* YAl₃N₄ in Cm, monoclinic, Mo_Al, an ordered alloy, on the 2a site with 4 N neighbours at a mean 1.95 Å: HSE06 shortest Mo–N bond length, q = 0 1.92 Å, distance of the Mo atom from the lattice site, charge 0 0.19 Å, shortest Mo–N bond length, q = -1 1.99 Å, distance of the Mo atom from the lattice site, charge -1 0.24 Å
* SiMe3(NMe2) adsorbed on hydroxylated monoclinic ZrO2(-111), with 4.5 bridging OH per nm², coverage 0.75 per nm², intact: r2SCAN+rVV10 (remark: not checked against measurements; a bond of the surface opens) adsorbate binding energy Eb (more negative = stronger binding) -0.97 eV